r²SCAN run on CeFe2P2 in I4/mmm, (100) slab, 7.6 Å thick film finished: work function = 4.09 eV
r2SCAN+D3(BJ) run on MoReS2Se2 in Pm, sheet, 2 layers finished: mean distance to the nearest neighbour = 2.422 Å, height between the outermost atoms = 9.830 Å, mean spacing of the layers = 6.404 Å
r²SCAN run on Ti4InSiC2 in P-6m2, (11-20) slab, 4.6 Å thick film finished: work function = 3.59 eV
HSE06 run on YAu2 in I4/mmm, (001) slab, 8.9 Å thick film finished: density of states within about 0.2 eV of the Fermi level = 0.686 states/eV per atom
LDA run on YHBrI in P63mc, Se substituting for Br, 1 in 8 (remark: doubtful) finished: net spin moment of the cell = 0.489 μB, largest spin moment on one atom = 0.090 μB
SevenNet-0 (machine-learned potential) run on Hf2Ta3Nb2C7 in R-3m finished: bulk modulus = 289 GPa
HSE06 run on TiMoAl4 in I-4m2, substitutional vanadium on the Mo site, 1 in every 4 substituted finished: substitution energy = -0.30 eV
r²SCAN run on SrPd2In in P6_3/mmc, (10-10) slab, 11.9 Å thick film finished: mean distance to the nearest neighbour = 2.787 Å, distance between the film's outermost nuclei = 10.04 Å, shortest distance between two atoms = 2.679 Å
r²SCAN run on Ag3Pd3Cd2 in Fmmm finished: mean distance from Pd to its 12 nearest neighbours = 2.879 Å
optB88-vdW run on Mg2Sc3Ag in P4/mmm, neutral Mg vacancy, 24-atom cell, from the pure elements (remark: doubtful: it includes the strain energy of another functional's geometry) finished: defect formation energy = 1.55 eV
r²SCAN run on Sr2PdAg in P4/mmm finished: lattice constant a = 3.776 Å, lattice constant c = 7.683 Å, density = 5.906 g/cm³, mean distance to the nearest neighbour = 3.256 Å, shortest distance between two atoms = 3.222 Å
r2SCAN-L run on Ti2NbMo3 in Amm2 finished: theoretical band gap = 0.00 eV
HSE06 run on YCo4Ni8 in C2/m finished: density of states within about 0.4 eV of the Fermi level = 0.249 states/eV per atom, spin polarisation near the Fermi level = -9.65 %, largest spin moment on one atom = 2.165 μB
r²SCAN run on Ga8N7P in Cm, neutral N vacancy (V_N) (site 4 of 5), 32 atoms per supercell, pure elements as reference finished: defect formation energy = 3.12 eV
SOGGA run on IrPTe in Pmn2_1 finished: hole mass (harmonic mean over directions) = 0.263 m_e, shear modulus (Hill average) = 92.65 GPa, Young's modulus (Hill average) = 235.6 GPa, Poisson's ratio (Hill average) = 0.271, longitudinal speed of sound in a polycrystal = 5.335 km/s
optPBE-vdW run on Ga2Al3N5 in I4/mmm, (001) slab, 10.3 Å thick film finished: electron affinity = 2.87 eV